Calculated properties

anatase TiO$_2$ (I4$_1$/amd), Ge$_{Ti}$
functional: DD-RSH-CAM
d$_{min}$(Ge–O), q = +2: 1.79 Å
displacement of Ge from the lattice site in charge state +2: 0.27 Å
d$_{min}$(Ge–O), q = +1: 1.83 Å
displacement of Ge from the lattice site in charge state +1: 0.14 Å
d$_{min}$(Ge–O), q = 0: 1.88 Å
displacement of Ge from the lattice site in charge state 0: 0.01 Å

wurtzite ZnO (P6$_3$mc), Ge$_{Zn}$
functional: DFT-r2SCAN
d$_{min}$(Ge–O), q = +2: 1.78 Å
displacement of Ge from the lattice site in charge state +2: 0.01 Å

macedonite (PbTiO$_3$), Ge$_{Ti}$
functional: DFT-HSE06
remark: this charge state isn't settled
d$_{min}$(Ge–O), q = 0: 1.75 Å
displacement of Ge from the lattice site in charge state 0: 0.03 Å
d$_{min}$(Ge–O), q = -2: 1.88 Å
displacement of Ge from the lattice site in charge state -2: 0.19 Å

m-ZrO$_2$, Ge$_{Zr}$
functional: DD-RSH-CAM
d$_{min}$(Ge–O), q = +2: 1.84 Å
displacement of Ge from the lattice site in charge state +2: 0.46 Å
d$_{min}$(Ge–O), q = 0: 1.83 Å
displacement of Ge from the lattice site in charge state 0: 0.20 Å
d$_{min}$(Ge–O), q = -2: 1.93 Å
displacement of Ge from the lattice site in charge state -2: 0.33 Å

bixbyite In$_2$O$_3$ (Ia$\bar{3}$), Ge$_{In}$, site 8a, first coordination shell 6 × O, average site–O distance 2.18 Å
functional: DFT-r2SCAN
d$_{min}$(Ge–O), q = +1: 1.96 Å
displacement of Ge from the lattice site in charge state +1: 0.00 Å